First-principles data

In3Se4 (Fd-3m)
functional: PET-MAD-S 1.6 (machine-learned potential)
VRH shear modulus G: 15.26 GPa
isotropic Young's modulus in the Voigt–Reuss–Hill (VRH) scheme: 41.77 GPa
C11: 66.47 GPa
C12: 46.46 GPa
C44: 20.24 GPa
highest zone-center phonon frequency of the computed cell: 181.3 1/cm

Mg3Ir2Ag (P4/mmm)
functional: PET-OMat-S (machine-learned potential)
VRH shear modulus G: 54.09 GPa
isotropic Young's modulus in the Voigt–Reuss–Hill (VRH) scheme: 137.8 GPa
C11: 155.4 GPa
C12: 82.72 GPa
C13: 76.85 GPa
C33: 135.4 GPa

Ag2MnSiS4 (I-42m)
functional: HSE06 hybrid DFT
VRH shear modulus G: 19.25 GPa
isotropic Young's modulus in the Voigt–Reuss–Hill (VRH) scheme: 52.24 GPa
C11: 77.68 GPa
C12: 53.97 GPa
C13: 50.77 GPa
C33: 80.44 GPa

K3NaH4 (Pm-3m)
functional: DFT-LDA
VRH shear modulus G: 13.89 GPa
isotropic Young's modulus in the Voigt–Reuss–Hill (VRH) scheme: 33.56 GPa
Poisson's ratio ν_H in the Hill approximation: 0.208
speed of sound (longitudinal, polycrystalline): 4.862 km/s
v_t (polycrystal): 2.953 km/s
Debye temperature from elastic constants: 365.3 K

Sr4ZnCdGe4O2S12 (P-4)
functional: SevenNet-0 (machine-learned potential)
VRH shear modulus G: 16.81 GPa
isotropic Young's modulus in the Voigt–Reuss–Hill (VRH) scheme: 44.04 GPa
highest zone-center phonon frequency of the computed cell: 600.9 1/cm
mixing enthalpy with respect to P-421m Sr2ZnGe2OS6 and P-421m Sr2CdGe2OS6: 1.013 meV atom⁻¹
Poisson's ratio ν_H in the Hill approximation: 0.310
speed of sound (longitudinal, polycrystalline): 4.167 km/s

LaRuIn (P-62m)
functional: PET-OMAD-S (machine-learned potential)
VRH shear modulus G: 15.58 GPa
isotropic Young's modulus in the Voigt–Reuss–Hill (VRH) scheme: 44.29 GPa
C11: 101.9 GPa
C12: 91.29 GPa
C13: 85.80 GPa
C33: 118.5 GPa

Au7In3 (P-3c1)
functional: PET-MAD-S 1.6 (machine-learned potential)
VRH shear modulus G: 13.96 GPa
isotropic Young's modulus in the Voigt–Reuss–Hill (VRH) scheme: 39.79 GPa
C11: 108.0 GPa
C12: 75.37 GPa
C13: 75.64 GPa
C33: 130.0 GPa

MgZn4O5 (Immm)
functional: SevenNet-l3i5 (machine-learned potential)
VRH shear modulus G: 64.42 GPa
isotropic Young's modulus in the Voigt–Reuss–Hill (VRH) scheme: 171.1 GPa
Poisson's ratio ν_H in the Hill approximation: 0.328
speed of sound (longitudinal, polycrystalline): 6.465 km/s
v_t (polycrystal): 3.272 km/s
Debye temperature from elastic constants: 505.3 K

CoNi2Al4 (R-3m)
functional: MACE-MPA-0 (machine-learned potential)
VRH shear modulus G: 88.74 GPa
isotropic Young's modulus in the Voigt–Reuss–Hill (VRH) scheme: 221.8 GPa
C11: 271.7 GPa
C12: 94.79 GPa
C13: 78.25 GPa
C33: 284.4 GPa

Ca2ZnO3 (Cmc21)
functional: rigid-ion Morse (force field)
VRH shear modulus G: 24.52 GPa
isotropic Young's modulus in the Voigt–Reuss–Hill (VRH) scheme: 67.91 GPa
Poisson's ratio ν_H in the Hill approximation: 0.385
speed of sound (longitudinal, polycrystalline): 6.019 km/s
v_t (polycrystal): 2.602 km/s
Debye temperature from elastic constants: 356.5 K

Mg2Pb2SnS5 (R3m)
functional: DFT (PBEsol)
VRH shear modulus G: 33.88 GPa
isotropic Young's modulus in the Voigt–Reuss–Hill (VRH) scheme: 86.88 GPa
C11: 103.5 GPa
C12: 42.15 GPa
C13: 49.94 GPa

Cd4HgSe5 (R3m)
functional: DFT (PBEsol)
VRH shear modulus G: 15.03 GPa
isotropic Young's modulus in the Voigt–Reuss–Hill (VRH) scheme: 41.15 GPa
C11: 77.40 GPa
C12: 42.25 GPa
C13: 37.31 GPa
C33: 81.55 GPa

Hf2Se3 (R-3)
functional: PET-OMat-S (machine-learned potential)
VRH shear modulus G: 33.29 GPa
isotropic Young's modulus in the Voigt–Reuss–Hill (VRH) scheme: 85.46 GPa
C11: 100.3 GPa
C12: 37.93 GPa
C13: 55.30 GPa
C33: 95.44 GPa

Cs2K2CdP2 (R-3m)
functional: SevenNet-0 (machine-learned potential)
VRH shear modulus G: 5.17 GPa
isotropic Young's modulus in the Voigt–Reuss–Hill (VRH) scheme: 13.51 GPa
C11: 18.15 GPa
C12: 7.10 GPa
C13: 8.88 GPa
C33: 19.15 GPa

Ti4Au4Al3In (Imm2)
functional: SevenNet-0 (machine-learned potential)
VRH shear modulus G: 28.56 GPa
isotropic Young's modulus in the Voigt–Reuss–Hill (VRH) scheme: 80.20 GPa
highest zone-center phonon frequency of the computed cell: 302.9 1/cm
mixing enthalpy with respect to P63/mmc TiAuAl and P63/mmc TiAuIn: -4.644 meV atom⁻¹
Poisson's ratio ν_H in the Hill approximation: 0.404
speed of sound (longitudinal, polycrystalline): 4.300 km/s

Ni2InSn2 (Pmmn)
functional: DFT (PBEsol)
VRH shear modulus G: 41.46 GPa
isotropic Young's modulus in the Voigt–Reuss–Hill (VRH) scheme: 109.8 GPa
Poisson's ratio ν_H in the Hill approximation: 0.325
speed of sound (longitudinal, polycrystalline): 4.271 km/s
v_t (polycrystal): 2.175 km/s
Debye temperature from elastic constants: 277.9 K

LaRhNiSi2 (I-4m2)
functional: MACE-MPA-0 (machine-learned potential)
VRH shear modulus G: 52.89 GPa
isotropic Young's modulus in the Voigt–Reuss–Hill (VRH) scheme: 136.6 GPa
C11: 174.6 GPa
C12: 64.76 GPa
C13: 87.27 GPa
C33: 153.2 GPa

Sr3InAlSi2 (Imm2)
functional: PET-MAD-S 1.6 (machine-learned potential)
VRH shear modulus G: 32.63 GPa
isotropic Young's modulus in the Voigt–Reuss–Hill (VRH) scheme: 78.87 GPa
Poisson's ratio ν_H in the Hill approximation: 0.209
speed of sound (longitudinal, polycrystalline): 4.834 km/s
v_t (polycrystal): 2.933 km/s
Debye temperature from elastic constants: 314.7 K

Ti6NiAg3Al2 (I4mm)
functional: EAM (force field)
VRH shear modulus G: 29.12 GPa
isotropic Young's modulus in the Voigt–Reuss–Hill (VRH) scheme: 79.20 GPa
highest zone-center phonon frequency of the computed cell: 280.6 1/cm
mixing enthalpy with respect to P4/mmm Ti3Ni2Al and P4/mmm Ti3Ag2Al: 24.32 meV atom⁻¹
Poisson's ratio ν_H in the Hill approximation: 0.360
speed of sound (longitudinal, polycrystalline): 4.769 km/s

Co4Pt5Ni (P4/mmm)
functional: MACE-MPA-0 (machine-learned potential)
VRH shear modulus G: 102.6 GPa
isotropic Young's modulus in the Voigt–Reuss–Hill (VRH) scheme: 268.1 GPa
C11: 419.3 GPa
C12: 116.7 GPa
C13: 183.9 GPa
C33: 283.6 GPa

CePd2Al2In6 (C2/m)
functional: PET-OMat-S (machine-learned potential)
VRH shear modulus G: 24.08 GPa
isotropic Young's modulus in the Voigt–Reuss–Hill (VRH) scheme: 64.13 GPa
highest zone-center phonon frequency of the computed cell: 281.6 1/cm
mixing enthalpy with respect to C2/m CePd2Al8 and C2/m CePd2In8: 26.24 meV atom⁻¹
Poisson's ratio ν_H in the Hill approximation: 0.331
speed of sound (longitudinal, polycrystalline): 3.596 km/s

Cu2MnSiS4 (I-42m)
functional: HSE06 hybrid DFT
VRH shear modulus G: 30.06 GPa
isotropic Young's modulus in the Voigt–Reuss–Hill (VRH) scheme: 79.61 GPa
C11: 105.0 GPa
C12: 67.96 GPa
C13: 60.40 GPa
C33: 94.07 GPa

Ta3TiNb10Pd2 (Pmmm)
functional: PET-MAD-S 1.6 (machine-learned potential)
VRH shear modulus G: 45.38 GPa
isotropic Young's modulus in the Voigt–Reuss–Hill (VRH) scheme: 123.2 GPa
highest zone-center phonon frequency of the computed cell: 219.2 1/cm
mixing enthalpy with respect to I4/mmm Ta2Nb5Pd and I4/mmm Ti2Nb5Pd: -1.284 meV atom⁻¹
Poisson's ratio ν_H in the Hill approximation: 0.357
speed of sound (longitudinal, polycrystalline): 4.465 km/s

CsAcS2 (R3m)
functional: DFT (PBEsol)
VRH shear modulus G: 16.88 GPa
isotropic Young's modulus in the Voigt–Reuss–Hill (VRH) scheme: 43.68 GPa
C11: 66.08 GPa
C12: 26.05 GPa
C13: 19.02 GPa

TaNb4Ti2C7 (R-3m)
functional: MACE-MPA-0 (machine-learned potential)
VRH shear modulus G: 189.7 GPa
isotropic Young's modulus in the Voigt–Reuss–Hill (VRH) scheme: 473.5 GPa
C11: 554.5 GPa
C12: 177.3 GPa
C13: 208.4 GPa
C33: 524.7 GPa

MoIr4Rh2Ga (P4/mmm)
functional: PET-MAD-S 1.6 (machine-learned potential)
VRH shear modulus G: 149.2 GPa
isotropic Young's modulus in the Voigt–Reuss–Hill (VRH) scheme: 378.4 GPa
C11: 513.4 GPa
C12: 96.17 GPa
C13: 195.9 GPa
C33: 443.3 GPa

NbMoPd4 (Pmmm)
functional: PET-MAD-S 1.6 (machine-learned potential)
VRH shear modulus G: 80.62 GPa
isotropic Young's modulus in the Voigt–Reuss–Hill (VRH) scheme: 212.4 GPa
Poisson's ratio ν_H in the Hill approximation: 0.317
speed of sound (longitudinal, polycrystalline): 5.192 km/s
v_t (polycrystal): 2.686 km/s
Debye temperature from elastic constants: 361.2 K

AlIn2GaP3Sb (Pm)
functional: SevenNet-0 (machine-learned potential)
VRH shear modulus G: 22.01 GPa
isotropic Young's modulus in the Voigt–Reuss–Hill (VRH) scheme: 58.25 GPa
highest zone-center phonon frequency of the computed cell: 369.1 1/cm
mixing enthalpy with respect to Amm2 In3GaP3Sb and Amm2 Al3GaP3Sb: 8.167 meV atom⁻¹
Poisson's ratio ν_H in the Hill approximation: 0.323
hardness (Vickers, empirical estimate): 3.324 GPa

FeCo3N4 (P-43m)
functional: PET-OMat-S (machine-learned potential)
VRH shear modulus G: 39.46 GPa
isotropic Young's modulus in the Voigt–Reuss–Hill (VRH) scheme: 112.5 GPa
highest zone-center phonon frequency of the computed cell: 633.9 1/cm
Poisson's ratio ν_H in the Hill approximation: 0.426
speed of sound (longitudinal, polycrystalline): 6.986 km/s
v_t (polycrystal): 2.507 km/s

Ti4Co3Pd (R-3m)
functional: r2SCAN meta-GGA
remark: doubtful
VRH shear modulus G: 63.57 GPa
isotropic Young's modulus in the Voigt–Reuss–Hill (VRH) scheme: 167.9 GPa
C11: 247.7 GPa
C12: 119.6 GPa
C13: 102.2 GPa
C33: 261.5 GPa

Ga2AlAsTeS2 (Cm)
functional: DFT (PBEsol)
VRH shear modulus G: 24.16 GPa
isotropic Young's modulus in the Voigt–Reuss–Hill (VRH) scheme: 61.26 GPa
highest zone-center phonon frequency of the computed cell: 376.4 1/cm
mixing enthalpy with respect to Cm Ga2AlAsTe3 and Cm Ga2AlAsS3: 34.60 meV atom⁻¹
Poisson's ratio ν_H in the Hill approximation: 0.268
speed of sound (longitudinal, polycrystalline): 4.202 km/s

Zr4Pd2Bi5Sb (Fmm2)
functional: PET-OMat-S (machine-learned potential)
VRH shear modulus G: 28.42 GPa
isotropic Young's modulus in the Voigt–Reuss–Hill (VRH) scheme: 77.23 GPa
highest zone-center phonon frequency of the computed cell: 169.2 1/cm
mixing enthalpy with respect to P-4m2 Zr2PdSb3 and P-4m2 Zr2PdBi3: 7.834 meV atom⁻¹
Poisson's ratio ν_H in the Hill approximation: 0.359
speed of sound (longitudinal, polycrystalline): 3.605 km/s